an O vacancy with added F near the interface of amorphous La2O3 on amorphous SiO2, 6.1 Å into the amorphous La2O3 from interface 1 by HISS (remark: one site in one model; a metastable level in HSE06; includes a wider rearrangement of the stack; the same calculation in HSE06 missed its lab check) => transition level above valence band of amorphous La2O3 (+2/+1) 1.24 eV
an O vacancy near the interface of amorphous La2O3 on amorphous HfO2, 3.2 Å into the amorphous HfO2 from interface 1, at a site bonded to 4 Hf by HISS (remark: one site in one model; the glass itself may hold the carrier; the defect moves or rebonds away from this site; not converged with the cell's size; a lower structure may be missing; the same calculation in HSE06 missed its lab check) => transition level above valence band of amorphous La2O3 (+2/0) 4.51 eV